DFT results

[r2SCAN ΔSCF] rutile germania, Ni at the Ge position, charge 0, atom: Ge with 6 O at 1.87 to 1.91 Å, 2.9 Å from the defect (remark: such values missed their lab check): core-level Ge 2p binding-energy shift (relative to the perfect crystal) = -0.16 eV, initial-state part of the Ge 2p shift (relative to the perfect crystal) = -0.10 eV, final-state (screening) part of the Ge 2p shift (relative to the perfect crystal) = -0.06 eV
[HSE06] luzonite AlAs₄Ga₃ (P4̄3m), W at the Ga position, ordered alloy (remark: spin-orbit coupling matters here, and is left out; less sure for a partly filled d or f shell; a charge may not be stable): transition level above valence band (0/-1) = 1.58 eV, transition level below conduction band (0/-1) = 0.10 eV
[HSE06 on r2SCAN geometries] a-In–Ga–Zn–O with cation ratio In:Ga:Zn = 5:1:6, O atom (bonded to 2 In and 2 Zn; 2.41 Å from the defect) at interstitial H (charge -1; as H on metal; nearest metals Zn at 1.6 Å, Zn at 1.9 Å, In at 2.0 Å, Zn at 2.2 Å and In at 3.4 Å) (remark: such values missed their lab check; a learned potential made the glass; usually not the lowest form at this charge): quadrupole coupling C_Q of ¹⁷O = 2.71 MHz
[r2SCAN+rVV10 on rev-vdW-DF2 geometries] adsorbate-free Rh(111) surface, ordered monolayer of the thiol C10H5F17S (R-SH → RS* + ½ H2, R = 1H,1H,2H,2H-perfluorodecyl), grafting density 2.68 molecules/nm², 1 per simulation cell (remark: not checked against measurements): reaction energy per molecule (from the uncoated surface and the gas, negative if favourable) = -3.01 eV, work function of the uncoated surface = 5.24 eV
[r2SCAN+rVV10//rev-vdW-DF2] SiHCl₃* → SiHCl₂* + Cl* on Si-terminated TaSi₂(101̄2) with 11.8 Si/nm² preadsorbed, supercell area of 1.53 nm² (remark: the same calculation in rev-vdW-DF2 missed its lab check on clean surfaces' barriers; the clean surface's value is doubtful): energy of the transition state less that on the clean surface, both relative to the gas = 0.06 eV
[PBEsol ΔSCF on r2SCAN+rVV10 geometries] (111) facet of Y₂O₃ in the bixbyite structure, hydroxylated to 3.1 bridging OH per nm², surface Y atom (bonded to 6 O, and to O of the adsorbate; 1.5 Å below the adsorbate-free surface's top heavy atom) beside reacted acetic acid (split into C2H3O2 (on Y) and H (on O)), adsorbed at a surface density of 0.52 × 10¹⁴ per cm² (remark: its lab check passed, but had no case like this; its calibration, in a metal, may not carry over; other products may be lower; less sure for a transition metal in a compound): core-level Y 3d5/2 binding energy (from the vacuum level of the adsorbate-free surface, calibrated to one measured line) = 160.32 eV
[rev-vdW-DF2//r2SCAN+rVV10] fluorinated α-Al₂O₃(0001) with 10.2 F/nm², ligand transfer F* + AlCl(CH3)2 → CH3* + AlFCl(CH3), which hands CH3 to a top Al atom (originally bonded to 2 O and 2 F; already with 1 CH3 in place of as many F), 1.37 nm² supercell (remark: r2SCAN+rVV10 missed its lab check on barriers; a higher saddle may lie on the way; a lower path may exist; the saddle may be that of another motion; the starting surface has a lower form): activation barrier (from the adsorbed state) = 2.04 eV, transition-state energy (relative to the separated reactants) = 0.58 eV, reverse barrier (from the adsorbed products) = 0.70 eV
[HSE06-D3(BJ)//r2SCAN+rVV10] hydroxylated α-cristobalite SiO₂(101) (4.9 OH/nm², single silanols), etch step (*NH)SiF2(CH3) + H2O(g) → *NH2 + SiF2(CH3)(OH)(g) (H2O breaking the last Si-N back bond), cell area 1.63 nm² (remark: r2SCAN+rVV10 missed its lab check on barriers): activation barrier (from the adsorbed state) = 1.26 eV, transition-state energy (relative to the separated reactants) = 0.60 eV, reverse barrier (from the adsorbed products) = 1.23 eV
[r2SCAN] HfO2 (Pca21), Mg on Hf's site next to interstitial H, charge -1, C1 symmetry: bond length H-O (at the defect) = 0.970 Å, distance H···O (to the nearest acceptor that the defect's H faces) = 2.075 Å, net spin moment = 0 μB
[r2SCAN] zinc-blende SiGe (F-43m), vacancy of Si next to interstitial H, an ordered alloy, net spin 2 μB at charge -1 and 1 μB at charge -2 (remark: the spin is unsure; from an extrapolated curve; such barriers missed their lab check, and real ones can be far lower): classical capture barrier from the configuration-coordinate curves (hole capture at charge -2) = 0.64 eV
[HISS] w-aluminum nitride, Ta at the Al position, total spin moment of 2 μB in the 0 charge state and 3 μB in the -1 charge state (remark: this method missed its lab check): transition level above valence band (0/-1) = 5.75 eV, transition level below conduction band (0/-1) = 0.87 eV
[r2SCAN] a-In–Ga–Zn–O with cation ratio In:Ga:Zn = 1:4:1, O atom (bonded to 1 In and 2 Ga; 3.58 Å from the defect) at an O vacancy holding two H (charge +2; as one H on metal and a hydroxyl; the missing O was bonded to 1 In, 1 Ga and 2 Zn; nearest metals Zn at 1.9 Å, Zn at 2.0 Å, Ga at 2.2 Å, In at 2.4 Å and Ga at 3.5 Å) (remark: not checked against measurements; a learned potential made the glass; the structure isn't a minimum in HSE06; without the cell's charged background, about 0.2 eV higher per unit of positive charge; with the core hole its sign may differ): initial-state O 1s binding-energy shift (relative to its element's mean in the defect-free film) = -0.16 eV, initial-state O 1s binding-energy shift (relative to the same atom without the defect) = -0.28 eV